First-principles data

Compound	Symmetry	Method	States at the Fermi level per eV per atom of its element (Ba 5d)
Li4Ba	P63/mmc	DFT-r2SCAN	1.18